triclinic Hf2Zr2S5Te3 [P1], neutral missing Te atom (site 3 of 3), 24-atom cell, from the pure elements by rev-vdW-DF2 => defect formation energy 2.99 eV